In the lab, La2O3 (P-3m1) shows a formation enthalpy of -428.7 kcal/mol (hexagonal, 298.15 K). GGA-PBEsol predicts that hexagonal La2O3 [No. 164] has a formation energy of -3.52 eV per atom.
GGA-PBEsol predicts that ScAlO3 [No. 12] (remark: doubtful: it includes the strain energy of another functional's geometry) has a formation energy of -3.35 eV per atom.
GGA-PBE predicts that CuInSn2O6 [R3] has a formation energy of -1.35 eV per atom.
In experiments on VF3 (R-3c), the formation enthalpy is -1297 kJ/mol (298.15 K). DFT-LDA predicts that VF3 [No. 167] (remark: doubtful: it includes the strain energy of another functional's geometry) has a formation energy of -3.01 eV per atom.
revPBE+D3(BJ) predicts that ordered InSb0.25P0.75 [No. 215] has a formation energy of -0.05 eV per atom.
SevenNet-l3i5 (machine-learned potential) gives Sr3Zr2Nb2O12 [No. 166] a formation energy of -2.98 eV per atom.
GGA-PBEsol gives SrLaSi4 [No. 13] (remark: doubtful: it includes the strain energy of another functional's geometry) a formation energy of -0.61 eV per atom.
As measured, Ga2Se3 (phase not stated) has a formation enthalpy of -406 kJ/mol. rev-vdW-DF2 predicts that monoclinic Ga2Se3 (remark: doubtful: it includes the strain energy of another functional's geometry) has a formation energy of -0.56 eV per atom.